First-principles data

Sr2CaWO6(1 1 0) surface (I4/m)
functional: r2SCAN meta-GGA
surface energy σ: 1.04 J m-2

Mg3FeO4 (Pm-3m)
functional: r2SCAN+U
frequency of the lowest Γ-point optical mode: 210 cm-1

MgPd5Te (P4/mmm), wavelength: 633, thickness: 10
functional: PBEsol, from the optical spectrum
plasma frequency of the Drude term: 3.24 eV

Sr6CdZr(BO3)6 (R-3)
functional: harmonic phonons in HSE06 (as a correction to r2SCAN's)
HSE06 rms displacement of Sr along one axis at 298 K: 0.097 Å
mean vibration frequency ⟨ω⟩ of strontium atoms at the HSE06 level: 127 cm-1

Cs2GeSe3 (C2/m)
functional: strained cells' stresses (r2SCAN+rVV10)
longitudinal modulus M passed to AMSET: 23 GPa

Zr2Ni6Cu (C2/m)
functional: r2SCAN meta-GGA
shear modulus G: 78 GPa
tensile modulus: 206 GPa

AgSbTe (Pnma)
functional: HSE06 hybrid DFT
calculated VBM–CBM gap: 0.17 eV

rynersonite (CaTa2O6)
functional: r2SCAN meta-GGA
formation enthalpy: -3.29 eV per atom

Nb4NiBi2 (I4/mcm)
functional: r2SCAN meta-GGA
shear modulus G: 56 GPa
tensile modulus: 145 GPa

Ni4Ga3Si(10-11) surface (R3), NM calculation
functional: r2SCAN meta-GGA
surface energy σ: 1.50 J m-2

Sr2Rh3Zn (R-3m)
functional: r2SCAN meta-GGA
calculated density: 7.97 g/cm3
energy above the convex hull of competing phases: -1 meV/atom
atomization energy per atom: 3.92 eV per atom
total DOS at the Fermi energy: 0.53 per eV per atom

ZnGaAsS (R3m)
functional: HSE06 hybrid DFT
calculated VBM–CBM gap: 1.84 eV

ordered NiGe0.5Si0.5 (P2_1/m)
functional: r2SCAN meta-GGA
average volume per atom: 12.6 Å3/atom

Si3As4 (P-43m)
functional: strained cells' levels (r2SCAN, without spin-orbit coupling)
CBM deformation potential E_def: 2.0 eV

SrDy2O4 (Pnma)
functional: PBE0
formation enthalpy: -3.47 eV per atom

Mg2Ni2Ga(0 1 0) surface (C2/c), NM calculation
functional: r2SCAN meta-GGA
surface energy σ: 1.38 J m-2

hexagonal Li2O2
functional: phonons at Γ and the response to a field (r2SCAN)
static dielectric constant used in AMSET: 8.6
ħω_po: 71 meV

BaAlO(BO3) (Cccm)
functional: r2SCAN meta-GGA
average volume per atom: 15.8 Å3/atom

Mg3NiO4 (Pm-3m)
functional: r2SCAN+U, with HSE06's ε∞
wavenumber of the highest vibrational mode at the Brillouin zone center with TO–LO splitting: 681 cm-1

InHf4N3 (R3m)
functional: r2SCAN meta-GGA
net magnetization: 0.00 μB/atom

Ba3Ge2As4 (P21/c)
functional: DD-r2SCANH with spin-orbit coupling
calculated VBM–CBM gap: 1.39 eV

Ta2AlC MAX phase (P6_3/mmc)
functional: r2SCAN meta-GGA
calculated density: 11.66 g/cm3
energy above the convex hull of competing phases: 4 meV/atom
total DOS at the Fermi energy: 0.31 per eV per atom
observed: density = 11.82 g/cm³

Na3BP2 (P2_1/c)
functional: r2SCAN's bands fitted to HSE06's (with spin-orbit coupling)
E_CBM − E_VBM of the bands used (HSE06+SOC): 2.63 eV

RhPtZn3Sn2 (P6_3/mmc)
functional: r2SCAN meta-GGA
average volume per atom: 17.8 Å3/atom